First-principles data

At the r2SCAN+rVV10 level, CaCoB (space group P4/nmm) shows a R(450 nm) of 30 %, a R(550 nm) of 42 %, a R(633 nm) of 42 % and a R(650 nm) of 42 %. At the r2SCAN with spin–orbit coupling level, C₁₉H₁₄O₄ (space group P1̄) shows a magnitude of the valence-band spin splitting of 0.00 meV, a k-linear spin-splitting coefficient of the valence band of 0.00 eV Å, a SOC-induced conduction-band spin splitting of 0.00 meV and a spin-splitting coefficient α_CB of 0.00 eV Å.